Calculated properties

Calculations on the P_Se defect (site 1 of 6) in NbMo₃Se₆Te₂ (P1, No. 1) (1 in every 12 substituted) with LDA (remark: doubtful: it includes the strain energy of another functional's geometry) yield an energy of substitution of 1.05 eV.
Calculations on the neutral V_Zr defect in a sheet of ZrSHBr (supercell size: 48 atoms) with GGA-PBEsol (remark: doubtful) yield a valence band maximum below the vacuum level of 5.08 eV.
With r²SCAN, we obtain for a (11-20)-oriented TiSiC₂ surface (P3m1, No. 156) (t_film = 8.1 Å) a valence band maximum below the vacuum level of 4.41 eV.
With HSE, we obtain for SrNi₄SbAs₂ (P4/mmm, No. 123) a D(E) averaged from about 0.4 eV below to about 0.4 eV above E_F of 0.525 states/eV per atom.
Calculations on a (010)-oriented Cd₂ZnS₂Te surface (Imm2, No. 44) (t_film = 8.4 Å) with PET-MAD-S 1.6+D3(BJ) (machine-learned potential) yield a surface energy per unit area of 0.51 J/m^2.
Calculations on TlAlSe₂ (I4/mcm, No. 140) with PBEsol+D3 yield a bulk modulus B of 37 GPa.
With HISS, we obtain for the (10-10) facet of cesium hexachlorostannate (Cs₂SnCl₆) (P-3m1, No. 164) (t_film = 12.5 Å) an electron affinity χ of 2.91 eV.
With r²SCAN, we obtain for the Te_I defect in Cs₂CaCl₂I₂ (I4/mmm, No. 139) (1 in every 10 substituted) a total magnetization of the cell of 1 μ_B.
Calculations on Cu₂CdO₄ (I4₁/a, No. 88) with LDA yield a bulk modulus B of 156 GPa.
Calculations on Mo4ReS9Te (Cm) with mBEEF yield a magnetic moment of 0.03 Bohr magnetons per atom.
With GGA-PBEsol, we obtain for a (10-10)-oriented MnSn surface (P6/mmm, No. 191) (t_film = 12.3 Å) a WF of 4.15 eV.
With LDA, we obtain for VPd (P4/mmm) (remark: doubtful: it includes the strain energy of another functional's geometry) a formation energy per atom of -0.22 eV per atom.
With HSE, we obtain for the neutral V_In defect (10-fold site) in Ba₄SrIn₆ (P-6m2, No. 187) (33-atom cell, chemical potentials of the pure elements) (remark: doubtful: it includes the strain energy of another functional's geometry) a defect formation enthalpy ΔH_f of 1.16 eV.
Calculations on YNpH₄ (P4/mmm, No. 123) with r²SCAN (remark: doubtful: the cells may be in different spin or electronic states, so their differences needn't come from the stated change) yield a volume per atom of 11.9 Å3/atom.
Calculations on Ti2Ir2In (P4/mbm) with r²SCAN yield a D(E) averaged from about 0.4 eV below to about 0.4 eV above E_F of 0.608 states/eV per atom.
Calculations on a (100)-oriented RbLi₂F₃ surface (I4/mmm, No. 139) (t_film = 7.7 Å) with optPBE-vdW (remark: doubtful: it includes the strain energy of another functional's geometry) yield a surface energy per unit area of 0.52 J/m^2.
With GGA-PBEsol, we obtain for the Tl_Al defect in ScFe₂Al₄ (I4/mmm, No. 139) (1 in every 16 substituted) a D(E) averaged from about 0.4 eV below to about 0.4 eV above E_F of 0.623 states/eV per atom, an electron spin polarization in an energy window around E_F of -8.00 %, a total magnetization of the cell of 12.36 μ_B and a largest single-site spin moment (m_max) of 1.657 μ_B.
Calculations on a (100)-oriented MgMnSi surface (P4/nmm, No. 129) (t_film = 7.6 Å) with GGA-PBEsol yield a magnetic moment of 0.71 Bohr magnetons per atom.
Calculations on Co4NiCu2 (R3m) with MACE-MPA-0 (machine-learned potential) yield a volume per atom of 11.2 Å3/atom.
With r²SCAN, we obtain for the Ge_Si defect (5-fold site) in La₂VIr₄Si₃ (P-4m2, No. 115) (1 in every 9 substituted) a lattice parameter along the a axis of 4.174 Å, a lattice constant c of 10.24 Å, a ⟨d⟩ from the doped site to its 5 NNs of 2.512 Å and a ΔV_atom/V_atom of 0.567 %.
Calculations on Te substituting for P (site 2 of 3) in Al5P3AsSb (R3m) (1 in 12) with HSE (remark: doubtful) yield a total magnetization of the cell of 0.000 μ_B and a largest single-site spin moment (m_max) of 0.000 μ_B.
Calculations on the Cs_Ba defect in BaSn₂Ge₂ (I4/mmm, No. 139) (1 in every 5 substituted) with GGA-PBEsol yield an energy of substitution of 1.17 eV.
Calculations on a (010)-oriented Ga₂Ge₂O₇ surface (C2/m, No. 12) (t_film = 4.3 Å) with r²SCAN yield an electron affinity χ of 4.29 eV.
With LDA, we obtain for a (110)-oriented Ta₄Ru₅Zn surface (P4/mmm, No. 123) (t_film = 8.9 Å) (remark: doubtful: it includes the strain energy of another functional's geometry) a surface energy per unit area of 2.69 J/m^2.
Calculations on the (101) surface of Ta5WRu4 (P4/mmm) (9.4 Å film) with BLYP yield a WF of 3.56 eV.
Calculations on a (110)-oriented Nb₈Rh surface (I4/mmm, No. 139) (t_film = 13.7 Å) with PET-MAD-S 1.6 (machine-learned potential) yield a surface energy per unit area of 2.57 J/m^2.
With LDA, we obtain for the Ir_Zn defect in zinc aluminate spinel (Fd-3m, No. 227) (1 in every 8 substituted) a total magnetization of the cell of 3 μ_B and a largest single-site spin moment (m_max) of 1.976 μ_B.
Calculations on the Lu_Sc defect in ScAgZn₂ (Fm-3m, No. 225) (1 in every 8 substituted) with GGA-PBEsol yield an energy of substitution of 0.20 eV.
With r²SCAN, we obtain for the (110) facet of potassium tetrafluoropalladate(II) (K₂PdF₄) (C2/m, No. 12) (t_film = 5.0 Å) a valence band maximum below the vacuum level of 4.67 eV.
Calculations on a (110)-oriented CaZrIr₂ surface (P4/mmm, No. 123) (t_film = 11.4 Å) with HSE03 yield a WF of 3.70 eV.
With HSE, we obtain for the Pd_Pt defect (4-fold site) in Y₂FePt₃Ge₄ (P-4m2, No. 115) (1 in every 12 substituted) an energy of substitution of 0.49 eV.
Calculations on Sn5Si3Ge2 (Cm) with GGA-PBEsol yield a D(E) averaged from about 0.4 eV below to about 0.4 eV above E_F of 0.105 states/eV per atom and a formation energy referenced to the Cm phases of SnGe and SnSi of 7.975 meV per atom.